Calculated properties

r2SCAN+rVV10 gives C₇H₁₇Br₂MnNO₄ (P2₁) a largest spin moment within a sphere of 4.19 μB, a mean spin splitting in the top 1 eV of filled states of 0.001 eV and a mean spin splitting in the bottom 1 eV of empty states of 0.005 eV. DFT-r2SCAN gives FeRhF (P2/m) a largest spin moment within a sphere of 3.33 μB.